DFT results

According to PBEsol, In5Ga3Te8 (space group C2, monoclinic) has a volume of 29.3 Å³ per atom.
According to PBE, Mg4HfN4 (space group P-43m) has an elastic constant C44 of 71.73 GPa, a Poisson's ratio (Hill average) of 0.260, a longitudinal speed of sound in a polycrystal of 7.056 km/s, a transverse speed of sound in a polycrystal of 4.018 km/s and an elastic Debye temperature of 562.1 K.
At the PBE level, CaSrHfTiO6 (space group F-43m, cubic) shows a formation energy of -3.22 eV per atom.
At the SCAN level, AlLuTa2O8 (space group P2, monoclinic) shows an electron effective mass of 2.46 electron masses.